Task: estimate the r²SCAN+U result for NiNbO4 (C2/m).
Answer: V$_{zz}$(Ni) -3.73 ×10²¹ V/m², η$_{Q}$(Ni) 0.54, Ni quadrupolar coupling magnitude 14.6 MHz, highest NQR transition frequency for Ni 7.65 MHz, V$_{zz}$(Nb) 4.91 ×10²¹ V/m² and η$_{Q}$(Nb) 0.13

Q: What does r2SCAN meta-GGA give for Th$_{2}$BeC$_{2}$ (#139)?
A: The DOS at the Fermi level is 0.51 per eV per atom.

Q: What does r2SCAN meta-GGA give for Sm$_{2}$(SeO$_{3}$)$_{3}$ (#2)?
A: The density of states effective mass for electrons is 3.9 mₑ, the effective density of states in the conduction band at 300 K is 1.9e+20 per cm³, the E$_{CB2}$ − E$_{CB1}$ is 0.22 eV, the hole effective mass is 7.4 mₑ, the m*$_{DOS}$,h is 8.2 mₑ and the N$_{V}$ (300 K) is 5.9e+20 per cm³.

Q: What does r²SCAN+U give for BaPu$_{2}$O$_{4}$ (#227)?
A: The site-projected magnetic moment of Pu is 4.43 μ_B and the site-projected magnetic moment of O is -0.04 μ_B.

Q: What does r2SCAN meta-GGA give for the 99Ru Mössbauer spectrum of Hf3CoRu2 (P4/mmm)?
A: The ruthenium isomer shift referenced to metallic ruthenium is -0.05 mm/s, the quadrupolar coupling constant at the Ru nucleus is 0.06 mm/s, the V$_{zz}$(Ru) is 0.75 ×10²¹ V/m² and the η$_{Q}$(Ru) is 0.00.

Task: estimate the r²SCAN+rVV10 result for TeSeBr (#63).
Answer: Bader volume averaged over Te sites 25.9 Å3, Bader volume averaged over Se sites 31.2 Å3 and Bader volume averaged over Br sites 36.0 Å3

Q: What does r2SCAN meta-GGA give for Sc4Pt5 (P63/mcm)?
A: The optical absorption per unit volume of a small spherical particle in water between 400 and 700 nm is 15 μm²/μm³ and the optical absorption per unit volume of a small spherical particle in water between 700 and 1350 nm is 4.3 μm²/μm³.

Q: What does r2SCAN meta-GGA give for BaSr$_{2}$V$_{2}$O$_{8}$ (#166)?
A: The compression modulus is 87 GPa.

Task: estimate the r²SCAN+rVV10 result for MgTcBr6 (P-31m).
Answer: density of states effective mass for electrons 4.1 mₑ, effective density of states in the conduction band at 300 K 2.1e+20 per cm³, CB1–CB2 separation within the CBM spin channel 0.11 eV, hole effective mass 2.9 mₑ, m*$_{DOS}$,h 3.3 mₑ and N$_{V}$ (300 K) 1.5e+20 per cm³

Q: What does r2SCAN meta-GGA give for Ac2CuSnO6 (C2/m)?
A: The magnetic moment per atom is 0.00 μ_B/atom.

Task: estimate the r2SCAN meta-GGA result for LaCoZn$_{2}$ (#160).
Answer: Bader volume averaged over La sites 24.8 Å3, Bader volume averaged over Co sites 17.9 Å3 and Bader volume averaged over Zn sites 18.3 Å3

Q: What does r2SCAN meta-GGA give for Mg$_{2}$IrGa$_{3}$ (#166)?
A: The optical absorption per unit volume of a small spherical particle in water between 400 and 700 nm is 15 μm²/μm³ and the optical absorption per unit volume of a small spherical particle in water between 700 and 1350 nm is 4.7 μm²/μm³.

Task: estimate the r2SCAN meta-GGA result for Nb4SiB (P4/mcc).
Answer: niobium 4d density of states at the Fermi energy per eV per niobium atom 0.58, silicon 3p density of states at the Fermi energy per eV per silicon atom 0.067 and boron 2p density of states at the Fermi energy per eV per boron atom 0.089

Task: estimate the r²SCAN+rVV10 result for La3Pt3Bi4 (I-43d).
Answer: lanthanum 5d occupation number per atom 2.2, occupied La 5d band centre relative to E$_{F}$ -2.29 eV, lanthanum 4f occupation number per atom 0.2, occupied La 4f band centre relative to E$_{F}$ -1.79 eV, platinum 5d occupation number per atom 9.0 and occupied Pt 5d band centre relative to E$_{F}$ -3.09 eV

Task: estimate the r2SCAN meta-GGA result for CaMg$_{14}$Al (#38).
Answer: enthalpy of formation 0.01 eV/atom

Task: estimate the r2SCAN meta-GGA result for CoPd$_{4}$Al$_{5}$ (#123).
Answer: modulus of rigidity 71.2 GPa, modulus of elasticity 188 GPa, Poisson ratio (ν) 0.32, ρ 7.52 g/cm³, bulk modulus 172 GPa and universal anisotropy factor A$_{U}$ 0.87

Q: What does r2SCAN meta-GGA give for Ti$_{5}$Nb$_{2}$Pd (#139)?
A: The Bader volume averaged over Ti sites is 12.9 Å3, the Bader volume averaged over Nb sites is 22.5 Å3 and the Bader volume averaged over Pd sites is 24.4 Å3.

Task: estimate the r2SCAN meta-GGA result for ZnSnO$_{2}$ (#12).
Answer: average electron effective mass 0.57 mₑ

Q: What does r2SCAN meta-GGA give for Sc$_{4}$InC$_{2}$As (#187)?
A: The optical absorption per unit volume of a small spherical particle in water between 400 and 700 nm is 22 μm²/μm³ and the optical absorption per unit volume of a small spherical particle in water between 700 and 1350 nm is 5.8 μm²/μm³.

Task: estimate the r2SCAN meta-GGA result for ordered CoGa$_{0.25}$Al$_{0.75}$ (#47).
Answer: shortest Co–Al bond length 2.45 Å and shortest Co–Ga bond length 2.46 Å

Task: estimate the r2SCAN meta-GGA result for TiMnGe (#189) (remark: metallic, and in good metals electrons carry most of the heat).
Answer: ratio of bulk to shear moduli (K/G) 1.52, longitudinal sound velocity v$_{L}$ 5.81 km/s, v$_{t}$ 3.44 km/s, average speed of sound 3.81 km/s, Debye characteristic temperature 457 K and minimum lattice thermal conductivity κ$_{min}$ 1.1 W/m-K

Task: estimate the r2SCAN meta-GGA result for the 119Sn Mössbauer effect in Y$_{2}$MgSnN (#123).
Answer: δ(Sn) relative to CaSnO$_{3}$ or SnO$_{2}$ 1.69 mm/s, nuclear quadrupole splitting of Sn 0.84 mm/s, V$_{zz}$(Sn) -10.1 ×10²¹ V/m² and η$_{Q}$(Sn) 0.00

Task: estimate the r2SCAN meta-GGA result for Rb$_{2}$CuCr$_{4}$O$_{14}$·2H$_{2}$O (#2).
Answer: ratio of bulk to shear moduli (K/G) 2.10, longitudinal sound velocity v$_{L}$ 3.14 km/s, v$_{t}$ 1.70 km/s, average speed of sound 1.89 km/s, Debye characteristic temperature 233 K and minimum lattice thermal conductivity κ$_{min}$ 0.62 W/m-K

Q: What does r2SCAN meta-GGA give for TaPd$_{2}$Au$_{6}$ (#12)?
A: The volume is 16.9 Å3/atom.